DFT results

When the (110) face of tetragonal intermetallic Pt5PdCu4 [P4/mmm] (7.7 Å thick film) is calculated with r2SCAN+SOC, the work function φ is 5.23 eV. When a Rh substitutional on Cu (Rh_{Cu}) in chalcopyrite CuBS2 (sublattice concentration 1/8) is calculated with N12 (remark: doubtful: it includes the strain energy of another functional's geometry), the ΔE_sub is 1.58 eV.